| crystal | symmetry | system | method | remark | result |
|---|---|---|---|---|---|
| Fe6CSi2 | P-62m | In substituting for Si, 1 in 6 | HSE12s | doubtful: the cells may differ in a second way, such as a distortion that only some of them made, so their differences needn't come from the stated change | average DOS within approximately ±0.4 eV of the Fermi level 0.293 states/eV per atom; spin polarisation in the vicinity of the Fermi level -16.34 % |
| cubic Li$_2$S (110) | - | 16.0 Å film | HSE06@PBE | - | theoretical bandgap energy 4.4 eV |
| ordered In$_{0.5}$Al$_{0.5}$As$_{0.5}$Sb$_{0.5}$ | P3m1 | - | HISS+SOC | - | theoretical E$_g$ (direct) 0.414 eV |
| Ta-Nb compound TaNb$_{10}$ | C2/m | (001) slab, 14.1 Å film | DFT-HSE06 | - | work function φ 3.6 eV |
| ordered In$_{0.5}$Ga$_{0.5}$S$_{0.75}$Te$_{0.25}$ | Pm | Mg atom occupying an In lattice site (6-fold site), 1 in 8 | DFT-HSE06 | - | theoretical largest gap near E$_F$ 1.205 eV; theoretical energy gap between occupied and unoccupied states 0.000 eV |
| ZrMn6GaGe5 | P-6m2 | Al substituting for Ge (site 4 of 4), 1 in 15 | DFT-r2SCAN | - | substitution energy 0.1 eV |
| Y-Cu-Al compound Y$_3$CuAl$_3$ | P-1 | neutral Cu antisite on the Al site (next to 3 Cu), 28-atom cell, from the pure elements | DFT-r2SCAN | - | formation energy 0.9 eV |
| Hf-In-Ga compound Hf$_9$InGa$_{26}$ | I-4m2 | - | DFT-HSE06 | - | average DOS within approximately ±0.4 eV of the Fermi level 0.218 states/eV per atom |